Within LAK with a full core hole on r2SCAN geometries, an O atom (neighbours Ga at 1.97 Å (which has 4 O), Zn at 2.03 Å (5 O), In at 2.09 Å (5 O), In at 2.33 Å (4 O); 2.39 Å from the defect) at an O vacancy (charge 0; the missing O was bonded to 1 In, 2 Ga and 1 Zn; nearest metals In at 1.6 Å, Zn at 2.0 Å, Ga at 2.3 Å, Ga at 2.5 Å and Ga at 2.8 Å) in InGaZnO₄ in the amorphous state (broadening of 1 eV, energy axis shifted so the ZnO peak matches experiment) (remark: not checked against measurements; a learned potential made the glass) is found to have an O K-edge absorption cross section at the 1st of 3 peaks of 1.10 Mb, an O K-edge absorption cross section at the 2nd of 3 peaks of 0.52 Mb and an O K-edge NEXAFS cross section at the 3rd of 3 maxima of 0.62 Mb.
An O atom (neighbours Ga at 1.84 Å (which has 4 O), Ga at 1.93 Å (5 O), Zn at 2.04 Å (5 O)) in amorphous phase of In-Ga-Zn-O with 1:3:2 cation stoichiometry (quenched structure 1, no defects, broadening of 1 eV, energy axis shifted so the ZnO peak matches experiment) was studied in r2SCAN with half a core hole (remark: not checked against measurements; a learned potential made the glass), where its O K-edge absorption cross section at the 1st of 6 peaks equals 0.83 Mb, its O K-edge absorption cross section at the 2nd of 6 peaks equals 0.96 Mb, its O K-edge NEXAFS cross section at the 3rd of 6 maxima equals 0.90 Mb, its O K-edge absorption cross section at the 4th of 6 peaks equals 0.86 Mb, its O K-edge absorption cross section at the 5th of 6 peaks equals 0.84 Mb and its O K-edge absorption cross section at the 6th of 6 peaks equals 0.67 Mb.
An O atom (neighbours Ga at 1.84 Å (which has 4 O), Zn at 1.95 Å (5 O), Zn at 2.04 Å (4 O), In at 2.15 Å (6 O)) in amorphous phase of In-Ga-Zn-O with 3:1:2 cation stoichiometry (quenched sample #2, defects: none, rearranged to lower energy, broadening: 1 eV, energy calibration: measured ZnO peak) was studied in LAK with a full core hole on r2SCAN geometries (remark: not checked against measurements; a learned potential made the glass), where its O K-edge absorption cross section at the 1st of 3 peaks equals 1.20 Mb, its O K-edge absorption cross section at the 2nd of 3 peaks equals 0.72 Mb and its O K-edge NEXAFS cross section at the 3rd of 3 maxima equals 0.48 Mb.
Within r2SCAN with half a core hole, an O atom (neighbours In at 2.08 Å (which has 5 O), Zn at 2.12 Å (5 O), Zn at 2.15 Å (4 O), In at 2.21 Å (5 O); 2.87 Å from the defect) at an O vacancy (charge +2; the missing O was bonded to 2 In and 2 Zn; nearest metals In at 1.6 Å, Zn at 2.8 Å, In at 2.8 Å, Zn at 3.2 Å and Zn at 3.2 Å) in amorphous indium zinc oxide with an atomic In:Zn ratio of 1:3 (broadening of 1 eV, energy axis shifted so the ZnO peak matches experiment) (remark: not checked against measurements; a learned potential made the glass; includes a lasting rearrangement of the glass) is found to have an O K-edge absorption cross section at the 1st of 4 peaks of 0.81 Mb, an O K-edge absorption cross section at the 2nd of 4 peaks of 0.96 Mb, an O K-edge NEXAFS cross section at the 3rd of 4 maxima of 0.93 Mb and an O K-edge absorption cross section at the 4th of 4 peaks of 0.45 Mb.
Within r2SCAN with half a core hole, an O atom (neighbours Ga at 1.80 Å (which has 4 O), Zn at 1.88 Å (4 O), In at 2.17 Å (6 O)) in amorphous phase of In-Ga-Zn-O with 2:1:1 cation stoichiometry (quenched structure 3, no defects, broadening of 1 eV, energy axis shifted so the ZnO peak matches experiment) (remark: not checked against measurements; a learned potential made the glass) is found to have an O K-edge absorption cross section at the 1st of 3 peaks of 0.86 Mb, an O K-edge absorption cross section at the 2nd of 3 peaks of 0.94 Mb and an O K-edge NEXAFS cross section at the 3rd of 3 maxima of 0.61 Mb.
An O atom (neighbours In at 2.05 Å (which has 5 O), In at 2.08 Å (6 O), In at 2.11 Å (6 O)) in amorphous In-Ga-Zn oxide (In:Ga:Zn = 4:1:1) (defect-free, quenched sample 3, 1 eV broadening, energy scale calibrated to ZnO's measured peak) was studied in r2SCAN with a full core hole (remark: not checked against measurements; a learned potential made the glass), where its O K-edge absorption cross section at the 1st of 2 peaks equals 0.93 Mb and its O K-edge absorption cross section at the 2nd of 2 peaks equals 0.77 Mb.
An O atom (neighbours Ga at 1.93 Å (which has 5 O), In at 2.09 Å (5 O), In at 2.13 Å (4 O), In at 2.50 Å (7 O)) in amorphous In-Ga-Zn oxide (In:Ga:Zn = 10:1:1) (defect-free, quenched sample 3, 1 eV broadening, energy scale calibrated to ZnO's measured peak) was studied in LAK with a full core hole on r2SCAN geometries (remark: not checked against measurements; a learned potential made the glass), where its O K-edge absorption cross section at the 1st of 2 peaks equals 1.26 Mb and its O K-edge absorption cross section at the 2nd of 2 peaks equals 0.56 Mb.
An O atom (neighbours Ga at 1.83 Å (which has 4 O), Ga at 1.89 Å (5 O), Zn at 1.97 Å (5 O)) in amorphous phase of In-Ga-Zn-O with 3:1:1 cation stoichiometry (quenched structure 4, no defects, broadening of 1 eV, energy axis shifted so the ZnO peak matches experiment) was studied in r2SCAN with half a core hole (remark: not checked against measurements; a learned potential made the glass), where its σ_abs at the only O K-edge peak equals 1.67 Mb.
An O atom (neighbours Ga at 1.86 Å (which has 4 O), Ga at 1.87 Å (5 O), Ga at 1.93 Å (5 O)) in amorphous Ga2O3 (defect-free, quenched sample 4, 1 eV broadening, energy scale calibrated to ZnO's measured peak) was studied in r2SCAN with a full core hole (remark: not checked against measurements; a learned potential made the glass), where its O K-edge absorption cross section at the 1st of 3 peaks equals 1.62 Mb, its O K-edge absorption cross section at the 2nd of 3 peaks equals 0.68 Mb and its O K-edge NEXAFS cross section at the 3rd of 3 maxima equals 0.79 Mb.
Within r2SCAN with a full core hole, an O atom (neighbours Ga at 1.86 Å (which has 4 O), In at 2.08 Å (5 O), In at 2.09 Å (5 O)) in amorphous In-Ga-Zn oxide (In:Ga:Zn = 1:1:2) (defect-free, quenched sample 3, 1 eV broadening, energy scale calibrated to ZnO's measured peak) (remark: not checked against measurements; a learned potential made the glass) is found to have an O K-edge absorption cross section at the 1st of 2 peaks of 1.21 Mb and an O K-edge absorption cross section at the 2nd of 2 peaks of 0.94 Mb.
Within r2SCAN with a full core hole, an O atom (neighbours Zn at 1.92 Å (which has 4 O), In at 2.18 Å (6 O), In at 2.23 Å (5 O), In at 2.38 Å (3 O); 3.76 Å from the defect) at an O vacancy (charge 0; the missing O was bonded to 2 In and 1 Zn; nearest metals In at 1.7 Å, Zn at 2.0 Å, In at 2.2 Å, In at 3.1 Å and Zn at 3.8 Å) in amorphous indium zinc oxide with an atomic In:Zn ratio of 1:1 (broadening of 1 eV, energy axis shifted so the ZnO peak matches experiment) (remark: not checked against measurements; a learned potential made the glass) is found to have an O K-edge absorption cross section at the 1st of 4 peaks of 1.06 Mb, an O K-edge absorption cross section at the 2nd of 4 peaks of 0.85 Mb, an O K-edge NEXAFS cross section at the 3rd of 4 maxima of 0.61 Mb and an O K-edge absorption cross section at the 4th of 4 peaks of 0.52 Mb.
Within r2SCAN with half a core hole, an O atom (neighbours Zn at 2.00 Å (which has 4 O), In at 2.13 Å (6 O), In at 2.13 Å (6 O), In at 2.61 Å (6 O)) in amorphous In-Ga-Zn oxide (In:Ga:Zn = 2:1:2) (defect-free, quenched sample 3, 1 eV broadening, energy scale calibrated to ZnO's measured peak) (remark: not checked against measurements; a learned potential made the glass) is found to have an O K-edge absorption cross section at the 1st of 3 peaks of 1.24 Mb, an O K-edge absorption cross section at the 2nd of 3 peaks of 0.92 Mb and an O K-edge NEXAFS cross section at the 3rd of 3 maxima of 0.81 Mb.
Within r2SCAN with half a core hole, an O atom (neighbours Zn at 1.93 Å (which has 4 O), Zn at 1.96 Å (4 O), Zn at 1.97 Å (4 O), Zn at 2.03 Å (4 O)) in amorphous phase of In-Ga-Zn-O with 1:1:4 cation stoichiometry (quenched sample #4, defects: none, rearranged to lower energy, broadening: 1 eV, energy calibration: measured ZnO peak) (remark: not checked against measurements; a learned potential made the glass) is found to have a σ_abs at the only O K-edge peak of 1.49 Mb.
Within r2SCAN with half a core hole, an O atom (neighbours Ga at 1.89 Å (which has 4 O), Ga at 1.91 Å (4 O), In at 2.40 Å (5 O)) in amorphous In-Ga oxide (In:Ga = 1:1) (defect-free, quenched sample 1, rearranged to a lower form, 1 eV broadening, energy scale calibrated to ZnO's measured peak) (remark: not checked against measurements; a learned potential made the glass) is found to have an O K-edge absorption cross section at the 1st of 3 peaks of 1.04 Mb, an O K-edge absorption cross section at the 2nd of 3 peaks of 0.97 Mb and an O K-edge NEXAFS cross section at the 3rd of 3 maxima of 1.04 Mb.
Within LAK with a full core hole on r2SCAN geometries, an O atom (neighbours Ga at 1.89 Å (which has 4 O), In at 2.12 Å (6 O), In at 2.31 Å (5 O)) in amorphous phase of In-Ga-Zn-O with 2:2:1 cation stoichiometry (quenched structure 1, no defects, broadening of 1 eV, energy axis shifted so the ZnO peak matches experiment) (remark: not checked against measurements; a learned potential made the glass) is found to have an O K-edge absorption cross section at the 1st of 2 peaks of 1.31 Mb and an O K-edge absorption cross section at the 2nd of 2 peaks of 0.85 Mb.
Within r2SCAN with half a core hole, an O atom (neighbours Ga at 1.83 Å (which has 4 O), In at 2.03 Å (5 O), In at 2.15 Å (6 O)) in amorphous phase of In-Ga-Zn-O with 5:1:3 cation stoichiometry (quenched structure 3, no defects, broadening of 1 eV, energy axis shifted so the ZnO peak matches experiment) (remark: not checked against measurements; a learned potential made the glass) is found to have an O K-edge absorption cross section at the 1st of 4 peaks of 0.82 Mb, an O K-edge absorption cross section at the 2nd of 4 peaks of 0.87 Mb, an O K-edge NEXAFS cross section at the 3rd of 4 maxima of 0.85 Mb and an O K-edge absorption cross section at the 4th of 4 peaks of 0.45 Mb.